Calculations on the radium manganese sulfide RaMnS2 (space group No. 63) with HSE06 yield a calculated smallest direct band-gap energy E_g,dir of 2.97 eV and a calculated band gap including spin-orbit coupling of 2.98 eV. Calculations on MnNi4Cu (space group P21/m) with r2SCAN yield a heat of formation of -0.07 eV atom⁻¹. Calculations on RbUCl4 (space group C2/c) with HSE06 yield a calculated smallest direct band-gap energy E_g,dir of 0.89 eV. Calculations on the calcium indium arsenide Ca3In2As4 (space group No. 58) with GW (G0W0@r²SCAN) yield a calculated band gap E_g of 1.08 eV. With r2SCAN, we obtain for MgZrPd6 (space group P4/mmm) a principal component of the electric field gradient at the magnesium site of 0.25 ×10²¹ V/m², a η_Q(Mg) of 0.00, an unsigned quadrupole coupling constant (QCC) of Mg of 1.21 MHz, a frequency of the uppermost Mg NQR line of 0.363 MHz, a principal component of the electric field gradient at the zirconium site of -2.66 ×10²¹ V/m² and a η_Q(Zr) of 0.00. With r2SCAN, we obtain for FeCo6Ga intermetallic (space group No. 187) a smallest cobalt–cobalt separation d_min of 2.48 angstrom, a d_NN(Co–Ga) of 2.51 angstrom and a d_NN(Fe–Co) of 2.51 angstrom. Calculations on CaLaH5 (space group I41md) with r2SCAN yield a calculated smallest direct band-gap energy E_g,dir of 1.31 eV. Calculations on Sr4BiNTe (space group No. 63) with r²SCAN+rVV10 shifted to the HSE06 gap yield a calculated excess of the optical onset over the energy gap of 0.55 eV, an absorption threshold for vertical transitions at α = 10 μm⁻¹ of 2.48 eV, an α_dir(589 nm) of 5.3 per μm and a η_max of an ideal 0.5 μm thick solar cell (direct transitions only) of 20.5 %. With r2SCAN, we obtain for SrPd2Au10 intermetallic (space group No. 69) a small-sphere absorption in water over the 400–700 nm range of 22 μm²/μm³ and a small-sphere absorption in water over the 700–1350 nm range of 5.0 μm²/μm³. Calculations on LaRhPtIn2 intermetallic (space group No. 129) with r2SCAN yield a n(La 5d) per atom summed over filled states of 1.9, a lanthanum 5d band centre (filled states only, Fermi level at zero) of -2.48 eV, a n(La 4f) per atom summed over filled states of 0.2, a lanthanum 4f band centre (filled states only, Fermi level at zero) of -1.70 eV, a n(Rh 4d) per atom summed over filled states of 8.4 and a rhodium 4d band centre (filled states only, Fermi level at zero) of -2.23 eV. With r2SCAN, we obtain for CaCuSn2 intermetallic (space group No. 63) a Ca-3d N(E_F) per eV per Ca atom of 0.31, a Cu-3d N(E_F) per eV per Cu atom of 0.080, a Sn-5s N(E_F) per eV per Sn atom of 0.046 and a Sn-5p N(E_F) per eV per Sn atom of 0.33. Calculations on C10H22Cl2CuN2 (space group No. 5) with r²SCAN+rVV10 yield a magnetization M of 0.00 μB per atom. Calculations on YbZn13 intermetallic (space group No. 226) with r2SCAN yield a Fermi-level density of states g(E_F) in the presence of SOC of 0.20 per eV per atom. With r²SCAN+rVV10 shifted to the HSE06 gap, we obtain for the sodium praseodymium actinium telluride Na3PrAc2Te6 (space group No. 12) a refractive index n for 589 nm light polarised at 36° to the c axis of 2.71, a RI at 589 nm (vibration direction 47° from a) of 2.88 and a refractive index at 589 nm for light polarized along b of 2.89. With r²SCAN+rVV10, we obtain for In2GaAs3 (space group I-4m2) a principal component of the electric field gradient at the indium site of -1.90 ×10²¹ V/m², a η_Q(In) of 0.56, an unsigned quadrupole coupling constant (QCC) of In of 35.4 MHz, a frequency of the uppermost In NQR line of 5.75 MHz, a principal component of the electric field gradient at the gallium site of 1.84 ×10²¹ V/m² and a η_Q(Ga) of 0.00. Calculations on RbAgZrSe2S (space group No. 11) with r²SCAN+rVV10 yield an unsigned quadrupole coupling constant (QCC) of S of 3.20 MHz and a frequency of the uppermost S NQR line of 1.67 MHz.